Computed values

Calculations on CuAgCoBr4 (space group I-4) with HSE06 yield a ΔHf of -0.78 eV atom⁻¹.

Calculations on tetragonal Y₄Cu₄O₄SSe₃ (space group P4mm) with PBEsol (remark: without LO-TO splitting) yield a top zone-centre optical mode of 596 cm^-1.

Calculations on tetragonal Ba₂Sb (space group I4/mmm) with PBEsol (remark: doubtful) yield a mean density of states in a window of roughly ±0.4 eV centred on EF of 0.745 states/eV per atom.

With PBEsol, we obtain for trigonal Hg₃Zn₃SeTe₅ (space group P3m1) (at p = 1.5 GPa) (remark: without LO-TO splitting) a top zone-centre optical mode of 223 cm^-1.

Calculations on tetragonal V₃Ni₂ (space group I4/mmm) with PET-OMat-S (machine-learned potential) yield an elastic constant C11 of 318.0 GPa, an elastic constant C12 of 125.8 GPa, an elastic constant C13 of 135.8 GPa, an elastic constant C33 of 301.8 GPa and an elastic constant C44 of 82.72 GPa.

Calculations on Na6Al2As3P (space group Cm) with PBEsol yield an electron effective mass m* of 0.15 m0.

Calculations on rhombohedral NaAsSe₂ (space group R3̄m) with LDA yield an electron effective mass m* of 0.14 m0.

With MACE-MPA-0 (machine-learned potential), we obtain for Ni7Cu (space group Fm-3m) a volume per atom of 11.0 Å³/atom.